With r2SCAN+rVV10, we obtain for Li7Ga3C18 in P3m1 an E_f of -0.1 eV per atom.

With r²SCAN, we obtain for the (211) surface of cubic NbMn intermetallic in Pm-3m, cubic (spin-unpolarized) an E_vac − E_F of 3.7 eV.

With r²SCAN, we obtain for the (111) surface of monoclinic Zn2Ge3O8 in Cc, monoclinic (remark: may be polar) an E_surf of 1.7 J/m².

Calculations on tetragonal Rh2In3 intermetallic in I4/mmm, tetragonal with r2SCAN+rVV10 yield a magnetic moment per atom of 0.0 μB/atom.

Calculations on Ca3PbSe3S in Pm-3m with r2SCAN+rVV10 yield a volume per atom of 26 Å³/atom.

With HSE06, with the vacuum from r2SCAN+rVV10, we obtain for the (0001) surface of trigonal HgAs2O6 in P-31m, trigonal an ionisation energy calculated with HSE06 of 7.23 eV and a HSE06 electron affinity of 4.59 eV.

Calculations on triclinic Er6PtCl10 (erbium platinum chloride) in P-1, triclinic with r2SCAN+rVV10 (remark: 4f moments left out) yield a magnetic moment per atom of 0.0 μB/atom.

With r²SCAN, we obtain for the (100) surface of orthorhombic Ca5Au2Tl4 intermetallic in Pbam, orthorhombic an E_vac − E_F of 3.2 eV.